Simulation summary

Pd₄Ca₂As₃ in I4̄m2, no. 119
functional: r2SCAN meta-GGA
r2SCAN pairing gap variation over the Fermi surface, with spin-orbit correction if any: 48 %
clean-limit London penetration depth (r2SCAN, with any spin-orbit correction): 70 nm
clean-limit coherence length (r2SCAN, with any SOC correction): 393 nm
λ⟨ω²⟩ (r2SCAN, with any SOC correction): 88 meV²
logarithmic average phonon frequency ω_log in r2SCAN, including any spin-orbit correction: 8.8 meV
clean-limit depairing current density: 5.17 MA/cm²

Pt2S3 in Cmmm
functional: r²SCAN+D4
mass density: 8.82 g/cc
energy above the convex hull of competing phases: 192 meV per atom
DOS at the Fermi level: 0.32 per eV per atom

BeCdTe₂ in Pna2₁, no. 33
functional: r²SCAN+rVV10
magnetization M: 0.00 μB/atom

Sn₂Bi₂Te₅ in P3̄m1, no. 164
functional: HSEsol
magnetization M: 0.00 μB/atom

(101)-oriented Y₄Ge₂N surface in I4/mmm, no. 139
functional: r2SCAN meta-GGA
surface energy σ: 1.03 J/m2

LaBiO3 in R3c
functional: r²SCAN+rVV10
volume: 16.6 Å³/atom

hübnerite (manganese tungsten oxide)
functional: r²SCAN+U
magnetization M: 0.00 μB/atom

WLaBaKO₆ in F4̄3m, no. 216
functional: HSE06 hybrid DFT
E_f: -2.70 eV per atom